Computed values

| crystal | symmetry | case | theory | remark | result |
|---|---|---|---|---|---|
| gas-phase reaction GeMe3(nPr) → GeMe3 + nPr | - | - | a collision-limit estimate on ωB97M-V//PBE0-D3(BJ) | not checked against measurements | log10 of an upper bound on the high-pressure rate constant in s⁻¹ at 200 °C -15.7; log10 of an upper bound on the high-pressure rate constant in s⁻¹ at 300 °C -9.4; log10 of an upper bound on the high-pressure rate constant in s⁻¹ at 400 °C -5.1 |
| CH3CH(CH2)CH3* on Al-terminated γ-TiAl(110) | - | 1.37 nm² cell | RPBE//rev-vdW-DF2 | not checked against measurements; the surface itself rearranges | average formation energy per adsorbate at a coverage of 1.5 nm⁻², relative to gas-phase CH4 and H2 3.55 eV; average formation energy per adsorbate at a coverage of 2.2 nm⁻², relative to gas-phase CH4 and H2 3.48 eV; average formation energy per adsorbate at a coverage of 2.9 nm⁻², relative to gas-phase CH4 and H2 3.53 eV; average formation energy per adsorbate at a coverage of 3.7 nm⁻², relative to gas-phase CH4 and H2 3.56 eV; average formation energy per adsorbate at a coverage of 4.4 nm⁻², relative to gas-phase CH4 and H2 3.75 eV; average formation energy per adsorbate at a coverage of 5.1 nm⁻², relative to gas-phase CH4 and H2 4.03 eV |
| polar orthorhombic (Pca21) Hf0.5Zr0.5O2 with Pb on 6.25% of the cation sites and compensating vacancies on 3.12% of the O sites | - | stress-free, one quasi-random Hf15Zr15Pb2O62 cell | DFT-LDA | not checked against measurements | B_VRH 197 GPa; VRH shear modulus 101 GPa |
| Si(100)-(2×1) with one OH and one H on each dimer (OH all on the same side of the row) and adsorbed BCl3 | - | coverage 0.85 per nm², reacted: split into BOHCl2 (with OH from the surface, unbound) and Cl (on Si), 1 B-Cl bond opened | rev-vdW-DF2//r2SCAN+rVV10 | not checked against measurements; other products may be lower | reactive chemisorption energy, gas-phase reference (negative = exothermic) -1.27 eV |
| monolayer ZrSe2 on a polar monolayer of α-In2Se3-type In2S3 | - | 1×1 on 1×1 cells, the polar layer strained to fit, the polar layer's dipole towards ZrSe2, which lies on its fourfold side | optB86b-vdW | not checked against measurements | VBM relative to the vacuum level above -5.507 eV; CB edge position vs. top vacuum level -5.322 eV |
| InGaZnO4 | P2/m | N on O's site next to N on O's site, Ga and Zn ordered in rows, charge +3, spin 1/2, on the O site with 2 Ga and 2 Zn at a mean 1.99 Å and the O site with 1 Ga and 3 In at a mean 2.15 Å, about Cs symmetry, nucleus: O with 1 Zn at 1.94 Å and 3 In at 2.14 to 2.30 Å, 2.76 Å from the atom with the most spin, mean of 2 alike | HSE06 hybrid DFT | - | isotropic hyperfine interaction with the oxygen-17 nucleus -0.41 MHz; ¹⁷O dipolar hyperfine coupling T (A∥ = a_iso + 2T) -3.23 MHz; ¹⁷O quadrupolar coupling constant CQ 1.53 MHz; quadrupole asymmetry parameter 0.79; Voronoi spin population of the atom 0.018 electrons; site-projected net spin of p character (PAW sphere) 0.015 electrons |
| a-HfO2 on a-In3GaZn2O8 | - | Zn atom (bonded to 4 O at 1.93 to 2.02 Å; 7.0 Å into the amorphous In3GaZn2O8 from the interface) in a stack | PBEsol ΔSCF on HSE06 geometries | atoms' shifts narrowly missed their lab check; one small model of the interface | ΔBE(Zn 2p) vs. the amorphous In3GaZn2O8 interior mean 0.02 eV; initial-state contribution to the Zn 2p core-level shift relative to the mean line inside the amorphous In3GaZn2O8 0.03 eV; Zn 2p binding-energy shift due to final-state effects (reference: average line inside the amorphous In3GaZn2O8 film) -0.01 eV |
| Ga-Zn-O in the amorphous phase (Ga:Zn at. ratio 1:1) | - | Zn atom (bonded to 4 O; 3.53 Å from the defect) at an O vacancy (charge 0; the missing O was bonded to 2 Ga and 1 Zn; nearest metals Ga at 1.4 Å, Zn at 1.8 Å, Ga at 2.1 Å, Ga at 3.3 Å and Zn at 3.3 Å) | r2SCAN meta-GGA | such values missed their lab check; a learned potential made the glass | ⁶⁷Zn NMR quadrupolar coupling parameter C_Q -24.1 MHz; η (EFG) 0.67 |
| gas-phase ion-pair formation e⁻ + HfCp(OMe)3 → Hf(OMe)3⁺ + Cp⁻ + e⁻ | - | - | ωB97M-V//ωB97X-D3(BJ) | not checked against measurements | 0 K thermochemical threshold energy 8.38 eV |
| the transition state of the gas-phase reaction CH3CH2SH + cyclo[CH2SiH2CH2SiH2] → CH3CH2SSiH2CH2SiH2CH3 | - | singlet path; second reactant: a molecular model of a carbosilane ring of two Si; surface modeled: a low-k organosilicate | ωB97X-D3(BJ) | - | Si···S separation in the nascent bond 2.49 Å; MBO of the forming Si–S bond 0.61 |
| 180° ferroelectric domain wall lying in the (11-20) plane of wurtzite ZnS | - | the armchair inversion boundary, at +4% biaxial strain across the polar axis | r2SCAN+rVV10 | not checked against measurements; small changes of the gap are unreliable | computed bandgap (of a single domain, on the supercell's k-mesh) 2.5 eV; computed bandgap (with the walls, on the supercell's k-mesh) 2.5 eV; valence band maximum relative to that of a single domain 0.03 eV; CBM shift with respect to the single domain 0.01 eV |
| Si3N4 (amorphous, 4.3 NH2 + 4.3 NH per nm²) | - | C atom (bonded to 3 H and C) of intact adsorbed butanal, coverage 0.86 per nm² | PBEsol ΔSCF on r2SCAN+rVV10 geometries | its lab check passed, but had no case like this; one small patch, and a learned potential made the glass; the surface is metastable, as it has a lower form; at best metastable, as a reacted form is lower | C 1s core-level binding energy (CLBE, from the surface's pre-adsorption vacuum level, aligned to one measured peak) 289.67 eV |